{"formula": "SnSrS2F", "sg": "P4/nmm, tetragonal", "case": "neutral missing strontium atom, relative to the pure elements, supercell of 40 atoms", "xc": "r²SCAN+SOC", "remark": "doubtful", "E_form [eV]": 8.56}
{"formula": "Ti5Te8", "sg": "C2/m, monoclinic", "case": "neutral missing tellurium atom (site 1 of 3), Te-rich limit, 26-atom supercell", "xc": "HSE06", "remark": "doubtful: it includes the strain energy of another functional's geometry", "E_form [eV]": 2.64}
{"formula": "PtRh9Ir2", "sg": "P4/mmm, tetragonal", "case": "neutral hydrogen in an interstitial position, relative to the pure elements, supercell of 48 atoms", "xc": "MACE-MPA-0 (machine-learned potential)", "E_form [eV]": 0.10}
{"formula": "Pt3Zr2Si4", "sg": "P21/c, monoclinic", "case": "neutral missing silicon atom (11-fold site), relative to the pure elements, supercell of 36 atoms", "xc": "PBEsol", "E_form [eV]": 1.48}
{"formula": "Al2Hf8C3N3", "sg": "P-3m1, trigonal", "case": "neutral nitrogen on the carbon site (site 1 of 2), relative to the pure elements, supercell of 48 atoms", "xc": "r2SCAN", "E_form [eV]": -1.87}
{"formula": "Pd5Pt3", "sg": "R-3m, rhombohedral", "case": "neutral missing palladium atom (site 1 of 3), Pt-rich limit, 32-atom supercell", "xc": "PBEsol", "E_form [eV]": 1.17}
{"formula": "CoFe6Mn", "sg": "I4/mmm, tetragonal", "case": "neutral missing cobalt atom, relative to the pure elements, supercell of 32 atoms", "xc": "SevenNet-l3i5 (machine-learned potential)", "remark": "doubtful: it relaxed to a cell whose proportions differ from the given one's by over 8%", "E_form [eV]": 1.71}
{"formula": "AlV2ScO6", "sg": "R3, rhombohedral", "case": "neutral scandium on the aluminum site, relative to the pure elements, supercell of 40 atoms", "xc": "r2SCAN", "remark": "doubtful: the run may have ended in a false, metastable or unconverged electronic or spin state", "E_form [eV]": -1.58}
{"formula": "Al3Ga2In2N7", "sg": "Cm, monoclinic", "case": "neutral aluminum on the indium site (site 1 of 2), relative to the pure elements, supercell of 28 atoms", "xc": "PET-OMat-S (machine-learned potential)", "E_form [eV]": -3.08}
{"formula": "Cs2RbGaF6", "sg": "Fm-3m", "case": "neutral Rb vacancy, 40-atom cell, from the pure elements", "xc": "SevenNet-0 (machine-learned potential)", "E_form [eV]": 3.96}
{"formula": "ordered In0.25Ga0.25Al0.5N", "sg": "I-4, tetragonal", "case": "neutral missing gallium atom, relative to the pure elements, supercell of 32 atoms", "xc": "r2SCAN", "E_form [eV]": 7.38}
{"formula": "Cu3KRb2As2", "sg": "R-3m, rhombohedral", "case": "neutral missing rubidium atom, relative to the pure elements, supercell of 32 atoms", "xc": "LDA", "remark": "doubtful: it includes the strain energy of another functional's geometry", "E_form [eV]": 1.35}
{"formula": "ScRh2NiB", "sg": "P4/mmm", "case": "neutral Rh-on-Sc antisite, 30-atom cell, from the pure elements", "xc": "HSE06", "remark": "doubtful: it includes the strain energy of another functional's geometry", "E_form [eV]": 5.17}
{"formula": "ordered Mg0.5Zn0.5Ga2O4", "sg": "R3m, rhombohedral", "case": "neutral zinc on the magnesium site, relative to the pure elements, supercell of 56 atoms", "xc": "HSE06", "remark": "doubtful: it includes the strain energy of another functional's geometry", "E_form [eV]": 2.91}
{"formula": "AlIn3NP3", "sg": "Cm, monoclinic", "case": "neutral missing phosphorus atom (site 6 of 6), relative to the pure elements, supercell of 48 atoms", "xc": "r²SCAN+rVV10", "remark": "doubtful: it includes the strain energy of another functional's geometry", "E_form [eV]": 2.23}
{"formula": "TiCaP2O8", "sg": "C2/m, monoclinic", "case": "neutral missing phosphorus atom, relative to the pure elements, supercell of 36 atoms", "xc": "r²SCAN+D3(BJ)-ATM", "remark": "doubtful: it includes the strain energy of another functional's geometry", "E_form [eV]": 11.43}
{"formula": "Cu7YO12", "sg": "Im-3, cubic", "case": "neutral oxygen self-interstitial, relative to the pure elements, supercell of 40 atoms", "xc": "r2SCAN", "E_form [eV]": 2.57}
{"formula": "MoV5", "sg": "P-3m1, trigonal", "case": "neutral vanadium on the molybdenum site, V-rich limit, 36-atom supercell", "xc": "r²SCAN+SOC", "remark": "doubtful: it includes the strain energy of another functional's geometry", "E_form [eV]": -0.02}
{"formula": "Cr2Ba3S6", "sg": "R-3c, rhombohedral", "case": "neutral missing chromium atom (site 2 of 2), relative to the pure elements, supercell of 44 atoms", "xc": "PET-OMat-S (machine-learned potential)", "remark": "not the ground state", "E_form [eV]": 3.49}
{"formula": "ordered Si0.5Ge0.25Sn0.25", "sg": "Pmm2, orthorhombic", "case": "neutral missing tin atom (next to 2 Ge and 2 Sn), relative to the pure elements, supercell of 32 atoms", "xc": "LDA", "remark": "doubtful: it includes the strain energy of another functional's geometry", "E_form [eV]": 0.63}
{"formula": "In2AlAs3", "sg": "P-3m1", "case": "neutral O interstitial, 24-atom cell, from the pure elements", "xc": "LDA", "remark": "doubtful: it includes the strain energy of another functional's geometry", "E_form [eV]": -2.48}
{"formula": "W3NbS6Se2", "sg": "P3m1, trigonal", "case": "neutral missing niobium atom, relative to the pure elements, supercell of 48 atoms", "xc": "MACE-MPA-0 (machine-learned potential)", "remark": "doubtful: it includes the strain energy of another functional's geometry", "E_form [eV]": 5.78}
{"formula": "ordered AlP0.25Sb0.75", "sg": "R3m, rhombohedral", "case": "neutral missing antimony atom (site 3 of 3), relative to the pure elements, supercell of 32 atoms", "xc": "PBEsol", "E_form [eV]": 3.27}
{"formula": "AgKSiF6", "sg": "P312, trigonal", "case": "neutral oxygen in an interstitial position, relative to the pure elements, supercell of 27 atoms", "xc": "HSE06", "remark": "doubtful: it includes the strain energy of another functional's geometry", "E_form [eV]": 3.03}